Computed values

## BaAl2Ge2 (Pnma)
r2SCAN results
net magnetic moment μ: 0.00 μ_B/atom

## Cd2Al6Te11 (#4)
r2SCAN+rVV10 results
net magnetic moment μ: 0.00 μ_B/atom

## K3Na2Ag3Sn4O12 (#12)
r2SCAN results
shear modulus: 38 GPa
modulus of elasticity in tension: 100 GPa

## BiCdZnO2(PO4) (#62), (3 0 1) face
PBEsol results
VBM depth below vacuum: 5.32 eV

## Cu3ScTe3 (Imm2)
r2SCAN+rVV10 results
net magnetic moment μ: 0.00 μ_B/atom

## Zr2Te (#129)
PBEsol results
heat of formation: -0.62 eV/atom

## AcAl2N3 (#36)
r2SCAN results
bulk modulus K: 147 GPa

## SrSn2O3 (#54)
r2SCAN+rVV10 results
heat of formation: -2.00 eV/atom